formula	symmetry	system	theory	remark	result
monolayer CaFI stacked on monolayer HfSSe	-	-	r2SCAN+rVV10 with HSE06 band edges	this method failed a lab check: barrier for holes	valence band offset of HfSSe with respect to CaFI 0.821 eV
amorphous B0.7Si0.3O1.65 on 4H-SiC	-	-	r2SCAN with hybrid band edges	a learned potential made the glass; this method failed a lab check: barrier for electrons	conduction band offset of B₀.₇Si₀.₃O₁.₆₅ with respect to 4H-SiC 3.64 eV
hexagonal PdTe (101̄0) deposited on hexagonal LaSeF (101̄2)	-	-	r2SCAN+rVV10	-	d_min (film–substrate) 2.68 Å; interface dipole potential 1.16 eV
P41212 MgAs4(100) on P-3m1 HfS2(0001)	-	-	r2SCAN+rVV10	-	ideal work of separation 0.239 J m-2; d_min (film–substrate) 2.49 Å; interface dipole potential -0.523 eV
orthorhombic BaSnS₃ (012) surface	No. 62	-	r2SCAN+rVV10	-	surface energy 0.59 J m-2
cubic Th (111) deposited on rhombohedral RbPrSe₂ (101̄4)	-	-	r2SCAN+rVV10	this method failed a lab check: work of separation	ideal work of separation 0.833 J m-2
film of tetragonal Si₃Ge (112) [diamond structure (110)] on tetragonal BaO₂ (001), fit 2	-	-	r2SCAN+rVV10 with HSE06 band edges	-	valence band offset of Si₃Ge with respect to BaO₂ 1.29 eV; conduction band offset of Si₃Ge with respect to BaO₂ -1.74 eV
cubic NdB₆ (111) deposited on cubic Cu (111)	-	-	r2SCAN+rVV10	-	ideal work of separation 2.24 J m-2; d_min (film–substrate) 2.05 Å; work function of NdB₆ minus that of Cu -0.806 eV
tetragonal RuO₂ (110) deposited on cubic MgSe₂ (100)	-	-	r2SCAN+rVV10	-	d_min (film–substrate) 2.01 Å; interface dipole potential 0.0219 eV
orthorhombic PtF₄ (110) deposited on hexagonal WSe₂ (0001)	-	-	r2SCAN+rVV10	-	ideal work of separation 0.393 J m-2; d_min (film–substrate) 2.75 Å; interface dipole potential 3.68 eV
rhombohedral MgTiO₃ (0001) deposited on rhombohedral NiTiO₃ (0001)	-	-	r2SCAN+rVV10	-	ideal work of separation 2.81 J m-2; d_min (film–substrate) 2.11 Å; interface dipole potential -0.940 eV
cubic Fe (110) deposited on cubic Co₂FeAl (110)	-	-	r2SCAN+rVV10	-	ideal work of separation 5.72 J m-2; d_min (film–substrate) 2.41 Å; work function of Fe minus that of Co₂FeAl 0.216 eV
film of cubic ZnSe (110) on HfO₂ (110) [Pca2₁]	-	-	r2SCAN+rVV10 with HSE06 band edges	-	valence band offset of ZnSe with respect to HfO₂ 2.27 eV; conduction band offset of ZnSe with respect to HfO₂ -1.43 eV
orthorhombic SrHfO₃ (101) deposited on tetragonal HfO₂ (001)	-	-	r2SCAN+rVV10	-	ideal work of separation 1.81 J m-2; d_min (film–substrate) 2.00 Å; interface dipole potential -0.766 eV
a-Si₀.₉Ca₀.₁O₁.₉ deposited on GaN	-	-	r2SCAN with hybrid band edges	a learned potential made the glass	valence band offset of GaN with respect to Si₀.₉Ca₀.₁O₁.₉ 2.20 eV
tetragonal NbBO₄ (110) deposited on cubic SrTiO₃ (100)	-	-	r2SCAN+rVV10	-	ideal work of separation 1.21 J m-2; d_min (film–substrate) 1.92 Å; interface dipole potential 1.79 eV
film of cubic Au (111) on tetragonal Si₃Ge (112) [diamond structure (110)]	-	-	r2SCAN+rVV10 with HSE06 band edges	this method failed a lab check: a barrier's change between two metals on one substrate	n-SBH 0.566 eV; p-SBH 0.259 eV
film of tetragonal AgTaF₆ (001) on orthorhombic CsCuO (100)	-	-	r2SCAN+rVV10 with HSE06 band edges	-	valence band offset of AgTaF₆ with respect to CsCuO -3.87 eV; conduction band offset of AgTaF₆ with respect to CsCuO -0.860 eV
hexagonal Be (0001) deposited on cubic TiN (100)	-	-	r2SCAN+rVV10	-	ideal work of separation 1.58 J m-2; d_min (film–substrate) 1.73 Å; work function of Be minus that of TiN 2.53 eV
tetragonal ThOSe (001) deposited on tetragonal InGaP₂ (001) [zincblende (100)]	-	-	r2SCAN+rVV10	-	ideal work of separation 0.805 J m-2; d_min (film–substrate) 2.69 Å; interface dipole potential 0.0617 eV
rhombohedral KPrO₂ (101̄4) deposited on orthorhombic Si₂CN₄ (100)	-	-	r2SCAN+rVV10	-	ideal work of separation 1.34 J m-2; d_min (film–substrate) 1.62 Å; interface dipole potential -2.81 eV
film of cubic Pt (111) on hexagonal K₃Sb (0001)	-	-	r2SCAN+rVV10 with HSE06 band edges	this method failed a lab check: a barrier's change between two metals on one substrate	n-SBH -0.371 eV; p-SBH 1.24 eV
Y3Co	Pnma	partner: MgO(001), face: (1 0 1)	r2SCAN meta-GGA	-	adhesion energy per unit area on MgO(001) from r2SCAN DFT 0.63 J m-2; W_ad/W_coh on MgO(001) (r2SCAN) 0.28; interfacial energy γ with the (001) surface of MgO calculated using the r2SCAN functional 1.60 J m-2
film of cubic LiCl (100) on tetragonal SnO₂ (100)	-	-	r2SCAN+rVV10 with HSE06 band edges	-	valence band offset of LiCl with respect to SnO₂ 0.505 eV; conduction band offset of LiCl with respect to SnO₂ 5.55 eV
film of tetragonal Nb₃Si₂ (100) on rhombohedral Ba₃W₂O₉ (112̄3)	-	-	r2SCAN+rVV10 with HSE06 band edges	this method failed a lab check: a barrier's change between two metals on one substrate	n-SBH 0.534 eV; p-SBH 4.39 eV
film of cubic Ta (110) on cubic CaS (100)	-	-	r2SCAN+rVV10 with HSE06 band edges	this method failed a lab check: a barrier's change between two metals on one substrate	n-SBH 0.198 eV; p-SBH 3.20 eV
film of rhombohedral RbLuO₂ (101̄4) on cubic Si (111), fit 2	-	-	r2SCAN+rVV10 with HSE06 band edges	-	valence band offset of RbLuO₂ with respect to Si -4.03 eV; conduction band offset of RbLuO₂ with respect to Si 0.0216 eV
tetragonal sodium bismuth fluoride (NaBiF₄)	No. 123	-	r2SCAN meta-GGA	-	net spin moment 0.00 μ_B/atom
Ga₂AsSb (001)–MoSi₂ interface	-	-	r2SCAN with HSE06 band edges	this method failed a lab check: a barrier's change between two contacts on one III–V crystal; this method failed a lab check: a barrier's change between two nitrides or other such compounds on Si or Ge	n-SBH 0.217 eV; p-SBH 0.194 eV
AlAs (110)–Ba interface	-	-	r2SCAN with HSE06 band edges	this method failed a lab check: a barrier's change between two contacts on one III–V crystal; this method failed a lab check: a barrier's change between two nitrides or other such compounds on Si or Ge	n-SBH 0.638 eV; p-SBH 1.35 eV
alpha-Ga₄GeO₈	-	-	derived from HSE06 and from an estimate of the branch point (r2SCAN)	-	E_BP − E_CBM (shifted) -0.61 eV
W in Ni at 550 K	-	-	r2SCAN meta-GGA	-	intergranular segregation free energy -0.230 eV; GB segregation energy at the energetically preferred site -0.294 eV; change in crystal volume due to one solute atom 5.21 Å3